elemental silicon, Al-Ga pair (AlSi–GaSi), charge -1, spin 1/2, about C3v symmetry, nucleus: Si with 3 Si at 2.34 to 2.36 Å and 1 Ga at 2.37 Å, 2.37 Å from the atom with the most spin, mean of 3 alike by PBEsol on HSE06 geometries → net spin on the atom (in its Voronoi cell) 0.030 electrons
the gas-phase dissociative electron attachment e⁻ + AsH2(OMe) → AsH2 + OCH3⁻ by CCSD(T)//ωB97X-D3(BJ) (remark: not checked against measurements) → thermochemical threshold energy at 0 K 1.33 eV
polar orthorhombic ZrO2(111) thin film (space group Pca2_1) with vanadium-terminated VN(111) top and bottom electrodes shorted together, 6 cation planes thick, rock-salt VN strained to fit the film, abrupt single-domain model, polarization counted from cubic fluorite, at the interface that the polarization points away from by r2SCAN+rVV10 (remark: not checked against measurements; the electrode is strained by up to 6.5%; an electrode reconstructed; the film became distorted at an interface) → areal density of contacts from the film's O to the electrode's V 24.1 per nm², shortest length of contacts from the film's O to the electrode's V 2.03 Å, mean length of contacts from the film's O to the electrode's V 2.16 Å, areal density of contacts from the film's Zr to the electrode's V 35.0 per nm², shortest length of contacts from the film's Zr to the electrode's V 2.73 Å, mean length of contacts from the film's Zr to the electrode's V 3.27 Å
the gas-phase reaction Hf(CH3O)(MeCp)2(CH3) + B(OH)(OSiH3)2 → Hf(OB(OSiH3)2)(CH3O)(MeCp)(CH3) + MeCpH, second reactant: a molecular model of boron's hydroxyl; surface modeled: silica; MeCpH: 1-methylcyclopentadiene by transition-state theory with Eckart tunneling on PW6B95-D3(BJ)//ωB97X-D3(BJ) (remark: not checked against measurements; part of the path wasn't followed, so the barrier may be higher) → log10 of the rate constant in cm³ molecule⁻¹ s⁻¹ (100 °C, high-pressure limit) -26.4, log10 of the rate constant in cm³ molecule⁻¹ s⁻¹ (200 °C, high-pressure limit) -24.5, log10 of the rate constant in cm³ molecule⁻¹ s⁻¹ (300 °C, high-pressure limit) -23.2, log10 of the rate constant in cm³ molecule⁻¹ s⁻¹ (400 °C, high-pressure limit) -22.2
gaseous ZnCl2(PMe3), name: dichloro(trimethylphosphine)zinc by ωB97M-V//ωB97X-D3(BJ) → change in the cation's energy on relaxing from the neutral's geometry (the cation is in loosely held pieces) -0.91 eV
reaction Ru(cymene)* → Ru* + cymene* on Ru(10-15), cymene: p-cymene by optB88-vdW//rev-vdW-DF2 (remark: this method puts whole depositions too far uphill) → reaction energy (each species adsorbed separately) 0.19 eV
amorphous Si3N4 with 4.3 NH2 and 4.3 NH per nm², bis(ethylcyclopentadienyl)ruthenium adsorbed on a full inhibitor layer of acetylacetone (enol) (bound by Hacac + NH2* → C5H7O2* + NH3; 3.4 per nm²), 1.16 nm² cell by transition-state theory on rev-vdW-DF2//r2SCAN+rVV10 (remark: not checked against measurements; one patch of a glass that a learned potential made; the slab has a lower form; with estimated vibrations) → Arrhenius activation energy of molecular desorption (250 °C) 0.56 eV, log10 of the rate constant of molecular desorption in s⁻¹ (150 °C) 11.6, log10 of the rate constant of molecular desorption in s⁻¹ (250 °C) 12.9
cubic BAs (space group F-43m), interstitial N by DD-RSH-CAM (remark: a lower state may be missing; this method missed its lab check) → transition level above valence band (+1/0) 0.60 eV, transition level below conduction band (+1/0) 1.19 eV, transition level above valence band (0/-1) 1.04 eV, transition level below conduction band (0/-1) 0.75 eV
one Mn atom on free-standing monolayer 1T-SnS2 with one S vacancy in the upper face, where it lands from above by r2SCAN+rVV10 (remark: this method missed its lab check) → height above the sheet's mid-plane 2.14 Å
gas-phase reaction CH3F → CHF + H2 by r2SCAN+rVV10//ωB97M-V (remark: the same calculation in ωB97M-V missed its lab check on main-group barriers) → activation enthalpy at 298 K (one step) 394.6 kJ/mol
amorphous In-Ga oxide (In:Ga = 3:1), O atom (bonded to 2 In and 1 Ga; to 3 In and 1 Ga without the defect; 2.42 Å from the defect) at an O vacancy holding one H (charge +1; as H on metal; the missing O was bonded to 4 In; nearest metals In at 2.1 Å, In at 2.2 Å, In at 2.3 Å, In at 3.0 Å and Ga at 3.3 Å) by DFT (r2SCAN) (remark: such values missed their lab check; a learned potential made the glass) → quadrupole coupling C_Q of ¹⁷O 4.25 MHz, field-gradient asymmetry η 0.22
MoHF5* dissociation to MoF5* + H* at the (110) surface of molybdenum by r2SCAN+rVV10//rev-vdW-DF2 (remark: the same calculation in rev-vdW-DF2 missed its lab check; the barrier may be too low, as DFT didn't follow the whole path) → activation barrier from the adsorbed reactant 0.63 eV